Sr2MgSb2 (Cmc21), -1.6% uniaxial strain along [001] by r²SCAN (remark: without LO-TO splitting) → top zone-centre optical mode 253 1/cm
Ga2O3 (C2/m) by GGA-PBEsol → crystallographic density Dx 5.646 g/cm^3, mean NN distance 1.886 Å, unit-cell edge length a 15.46 Å, lattice parameter b 3.020 Å, cell length c 8.437 Å, lattice angle β of the conventional cell 122.9 deg; vs observed: Ga2O3 (corundum, R-3c): density = 6.44 g/cm³ (calculated from unit cell)
GeSi6C7 (I-4m2) by mBJ (remark: doubtful) → electron effective mass m* 0.35 mₑ
Ni2RhCa2 (Immm) by r²SCAN+rVV10 → mean atomic volume 18 Å3/atom